rhombohedral C2 Mo1 Si1 in No. 160 by PBEsol -> resistivity times mean free path, ρλ (mean over directions) 18.85 10⁻¹⁶ Ω m², resistivity times mean free path, ρλ (in the basal plane) 15.12 10⁻¹⁶ Ω m², resistivity times mean free path, ρλ (along c) 37.23 10⁻¹⁶ Ω m², Poisson's ratio (Hill average) 0.308, longitudinal speed of sound in a polycrystal 8.138 km/s, transverse speed of sound in a polycrystal 4.283 km/s
rhombohedral perovskite BiAlO$_{3}$, +0.8% isotropic strain within the (11$\bar{2}$0) plane by MACE-MPA-0+D3(BJ) (machine-learned potential) -> volume 11.4 Å³/atom
perovskite LaScO$_{3}$, -0.8% isotropic strain within the (001) plane by r2SCAN (remark: without LO-TO splitting) -> highest zone-center phonon 680 cm-1
tetragonal Ag2 Mg1 Se4 Si1 in No. 82 by LDA (remark: doubtful) -> hole mass (harmonic mean over directions) 0.417 m_e
Ag2AlAsS4 in P1 by HSE06 -> calculated smallest direct gap 2.157 eV
rhombohedral Pt1 S2 in No. 166, -3.6% biaxial strain parallel to (0001), zero out-of-plane strain by HSE06+D3(BJ) -> calculated smallest direct gap 1.680 eV
monoclinic In1 S8 Sb2 Y1 in No. 12 by HSE06+D3(BJ) -> calculated band gap 1.06 eV
monoclinic Al1 Ga2 N4 Sc1 in No. 10 by PBEsol -> shear modulus (Hill average) 134.6 GPa, Young's modulus (Hill average) 337.9 GPa, Poisson's ratio (Hill average) 0.255, longitudinal speed of sound in a polycrystal 8.427 km/s, transverse speed of sound in a polycrystal 4.832 km/s
Sr3CaNi4C4 in I-42m by HSE06 -> volume 17.3 Å³/atom
monoclinic In2 Na2 Se3 Te1 in No. 5 by SCAN+rVV10 -> hole mass (harmonic mean over directions) 0.514 m_e
tetragonal Cu1 Ga1 Mo4 in No. 97 by PBEsol -> resistivity at 300 K 80.5 μΩ cm
tetragonal Mg1 O2 Zn1 in No. 123, uniaxial strain ε = +1.5% along [110] by r2SCAN -> mean lattice thermal conductivity at 300 K 17.15 W/(m K), lattice thermal conductivity across the c axis at 300 K 17.59 W/(m K), lattice thermal conductivity along the c axis at 300 K 16.27 W/(m K), mean lattice thermal conductivity at 300 K with a single isotope of each element 17.58 W/(m K)